Calculated properties

Q: What does DFT-HSE06 give for Cu2 Pd1 in I4/mmm, tetragonal?
A: The density of states within about 0.2 eV of the Fermi level is 0.183 states/eV per atom and the mean Fermi velocity is 11.97 10⁵ m/s.